Simulation summary

An O atom (bonded to 1 In, 1 Ga and 1 Zn at 1.80 to 2.22 Å) in amorphous InGaZnO4 (cooled at 270 K/ps) (defect-free, quenched sample 8) was studied in r2SCAN with semicore states (remark: such values missed their lab check; a learned potential made the glass), where its quadrupole coupling C_Q of ¹⁷O equals 5.30 MHz.